Calculated properties

Formula  Space group  Functional  N(EF) with SOC [per eV per atom]
orthorhombic Zr6Co2Au  Immm  r2SCAN meta-GGA  0.86
rhombohedral Y8AsTe3S3  R-3m  r2SCAN+rVV10  0.34